Simulation summary

InGaZnO4 with an amorphous structure, O atom (bonded to 1 In, 1 Ga and 1 Zn; to 1 In, 1 Ga and 2 Zn without the defect; 2.83 Å from the defect) at an O vacancy (charge +2; the missing O was bonded to 3 In and 1 Zn; nearest metals In at 2.2 Å, In at 2.4 Å, Zn at 2.5 Å, In at 2.5 Å and Zn at 3.1 Å) / HSE06 on r²SCAN geometries (remark: such values missed their lab check; a learned potential made the glass) / ¹⁷O NMR quadrupolar coupling parameter C_Q 4.88 MHz
clean Ru(0001) surface, reaction Ru(C6H6)(chd) → C12H13Ru* + H* (by C-H scission; Ru(C6H6)(chd) = (benzene)(1,3-cyclohexadiene)ruthenium) at a full inhibitor layer of acetylacetone (enol) (bound by Hacac → C5H7O2* + ½ H2; 2.5 per nm²), less one molecule per cell,, lateral cell area 1.57 nm², under 10 Pa of gas / transition-state theory on r²SCAN+rVV10 (remark: not checked against measurements; a spectator ligand has slipped on or left its metal; with estimated vibrations) / Arrhenius activation energy referenced to the adsorbed state at 250 °C 0.81 eV / log10 of the pre-exponential factor for the reaction from the adsorbed state in s⁻¹ at 250 °C 12.9 / log10 of the surface reaction rate constant relative to the adsorbed state, k in s⁻¹, T = 250 °C 5.1 / log10 of the backward rate constant (s⁻¹) at 250 °C 7.2 / log10 of the probability of reaction per gas-surface collision at 250 °C -4.4
isolated Si⁰–V⁰ atom pair, zero of energy at infinitely separated atoms, lowest electronic state obtained / scalar-relativistic CCSD(T) (remark: not checked against measurements) / E_int at R = 0.15 Å 11083.5 eV / E_int at R = 0.2 Å 6337.7 eV / E_int at R = 0.25 Å 4024.6 eV / E_int at R = 0.3 Å 2739.8 eV / E_int at R = 0.35 Å 1863.9 eV / E_int at R = 0.4 Å 1302.1 eV
AlAs [F-43m], intrinsic stacking fault on (111), under 3% compressive strain along the plane's normal, counting the work against that constant stress, repeated every 45 Å / TASK on r²SCAN geometries (remark: not checked against measurements; a shift away from the gap comes only from the repetition) / computed BGN -0.036 eV / VBM shift relative to the perfect crystal -0.001 eV / conduction band offset relative to the perfect crystal (positive upward) 0.035 eV
an isolated pair of neutral Mn and Br atoms, lowest electronic state found, spin-unrestricted / scalar-relativistic r²SCAN / net number of unpaired electrons at 1.2 Å 4 / net number of unpaired electrons at 1.3 Å 4 / net number of unpaired electrons at 1.4 Å 4 / net number of unpaired electrons at 1.5 Å 4 / net number of unpaired electrons at 1.6 Å 4 / net number of unpaired electrons at 1.8 Å 4
wurtzite-phase Al0.75Y0.25N (0001) layer between two grounded Ta-terminated TaN (111) contacts, 8 cation planes in the film, cation-ordered with zigzag chains of the minority species, lattice mismatch taken up by straining the rock-salt TaN, sharp-interface monodomain model / RPBE on r²SCAN+rVV10 geometries (remark: the same calculation in r2SCAN+rVV10 missed its lab check; the electrode is strained by up to 7.8%; an electrode reconstructed; includes any change in the interface's bonding) / change in electron Schottky barrier height on polarization reversal (P away from minus toward the electrode) -0.39 eV
monoclinic (P21/c) HfO2 with Si on 12.5% of the cation sites, with the dopants filling adjacent cation planes in turn, normal to the polar phase's b axis, stress-free, Hf28Si4O64 cell / r²SCAN+rVV10 (remark: the monoclinic phase is strongly distorted) / mean Si charge state from Bader partitioning, positive for electron loss 3.31 e / mean Hf charge state from Bader partitioning, positive for electron loss 2.73 e / mean O charge state from Bader partitioning, positive for electron loss -1.40 e
isolated N⁰–Si⁰ atom pair, interaction energy as a fraction of the bare internuclear repulsion, lowest state identified / scalar-relativistic r²SCAN (remark: not checked against measurements) / screening function φ(0.4 Å) 0.143 / screening function φ(0.45 Å) 0.117 / screening function φ(0.5 Å) 0.0959 / screening function φ(0.6 Å) 0.0673 / screening function φ(0.7 Å) 0.0493 / screening function φ(0.8 Å) 0.0365